According to GGA-PBEsol, rhombohedral ordered Sn0.25Ge0.75 in R-3m (uniaxial [11-20] strain of +1%) has a mean atomic volume of 25.9 Å3/atom.